First-principles data

When Pt2Rh12As7 (space group R-3) is calculated with r2SCAN meta-GGA, the theoretical density is 10.94 g cm⁻³, the energy above the lowest-energy combination of other phases is -4 meV per atom, the cohesive energy (E_coh) is 5.11 eV atom⁻¹ and the electronic density of states at the Fermi level N(EF) is 0.29 per eV per atom.
We ran r2SCAN meta-GGA on Mg4As2Se (space group Fd-3m) and found that its theoretical density is 3.15 g cm⁻³, its energy above the lowest-energy combination of other phases is 81 meV per atom and its cohesive energy (E_coh) is 3.07 eV atom⁻¹.
When TeO2 (space group Ia-3) is calculated with r2SCAN meta-GGA, the theoretical density is 5.52 g cm⁻³ and the cohesive energy (E_coh) is 3.64 eV atom⁻¹. In experiments on TeO2 (P41212), the cohesive energy is 3.57 eV per atom (heats of formation). In experiments on TeO2 (α (paratellurite), P41212), the density is 6 g/cm³ (single crystal).
We ran r2SCAN meta-GGA on Ti5Tc4Co2 (space group Cmcm) and found that its theoretical density is 7.97 g cm⁻³, its energy above the lowest-energy combination of other phases is 24 meV per atom, its cohesive energy (E_coh) is 5.74 eV atom⁻¹ and its electronic density of states at the Fermi level N(EF) is 0.49 per eV per atom.
We ran r2SCAN+rVV10 on BaYCuTe3 (space group Cmcm) and found that its theoretical density is 6.03 g cm⁻³, its energy above the lowest-energy combination of other phases is -35 meV per atom and its cohesive energy (E_coh) is 4.52 eV atom⁻¹.
We ran r2SCANh on Nb16CuBa7O48 (space group Pm) and found that its theoretical density is 5.58 g cm⁻³.
We ran r2SCAN+U on SrZnMnP2O8 (space group P-1) and found that its theoretical density is 4.16 g cm⁻³ and its energy above the lowest-energy combination of other phases is 14 meV per atom.
When GaLa4NaS8 (space group I-4) is calculated with r2SCAN+rVV10, the theoretical density is 4.50 g cm⁻³, the energy above the lowest-energy combination of other phases is 141 meV per atom and the cohesive energy (E_coh) is 5.27 eV atom⁻¹.